| Formula | Symmetry | System | Method | Remark | Result |
|---|---|---|---|---|---|
| IrNi<sub>5</sub> | P-62m, No. 189 | +1.5% (0001) biaxial strain, out-of-plane dimension fixed | PBEsol+DMFT | - | largest paramagnetic-state d-shell local moment at long times 0.305 Bohr magnetons; largest unscreened (instantaneous) d-shell local moment 1.064 Bohr magnetons; quasiparticle mass enhancement 1.807 |
| CdSnZn2O4 | P2/m | on the lattice of MgSnZn2O4 | r2SCAN | - | mean nearest-neighbour (NN) spacing 2.108 Å; average nearest-neighbor distance at the 6-coordinate Cd site 2.315 Å |
| InGa<sub>4</sub>P<sub>4</sub>Sb | Imm2, No. 44 | biaxial ε<sub>∥</sub> = -2%, (001) plane | r2SCAN | - | volume 22 Å³ per atom |
| CrBrI<sub>2</sub> | Cmcm, No. 63 | - | optPBE-vdW | not the ground state | net magnetic moment μ 0.8 μ_B/atom |